Formula, Symmetry, Method, Mean atomic volume [Å^3/atom]
InAl2N3, I-4m2, PBEsol, 12